{"formula": "Ni5Si (10-10) surface", "sg": "No. 189", "case": "slab thickness = 14.7 Å", "xc": "r²SCAN+rVV10", "computed bandgap energy [eV]": 0.00}
{"formula": "NiSn2", "sg": "Pnma", "case": "(010) surface, 6.0 Å film", "xc": "r²SCAN+rVV10", "computed bandgap energy [eV]": 0.00}
{"formula": "YFe4Ge2", "case": "(100)-oriented slab, roughly 7 Å in thickness, outermost Ge sites occupied by Si", "xc": "BEEF-vdW", "computed bandgap energy [eV]": 0.00}
{"formula": "Sc2SbSe", "sg": "Pnma", "case": "(001) surface, 13.4 Å film", "xc": "r²SCAN+SOC", "computed bandgap energy [eV]": 0.00}